DFT results

Within r²SCAN + spin-orbit coupling + Boltzmann transport with a constant mean free path, A15 V3Ir in Pm-3n, #223 (after r2SCAN structural relaxation) (remark: the same calculation in r2SCAN missed its lab check; the mean Hall coefficient's sign depends on the scattering that is assumed) is found to have an ordinary Hall effect (OHE) coefficient at 295 K (weak field, negative for electrons) of -0.457 ×10⁻¹⁰ m³/C. TaRuSi in Ima2, #46 (relaxed using the r2SCAN functional, c the shortest axis and b the longest) was studied in r²SCAN + Boltzmann transport with a constant mean free path (remark: this method missed its lab check; so anisotropic that a polycrystal's value can lie far from the mean), where its initial slope dρ_H/dB of the ordinary Hall resistivity for B ∥ a at 295 K (negative if electron-like) equals -16.7 ×10⁻¹⁰ m³/C, its low-field Hall coefficient R0 for H ∥ b at T = 295 K equals -5.24 ×10⁻¹⁰ m³/C, its ordinary part of the weak-field Hall coefficient at 295 K for H//c (RH < 0 if electron-like) equals -3.50 ×10⁻¹⁰ m³/C and its direction-averaged ordinary low-field Hall coefficient RH at 295 K (negative for electrons) equals -8.50 ×10⁻¹⁰ m³/C.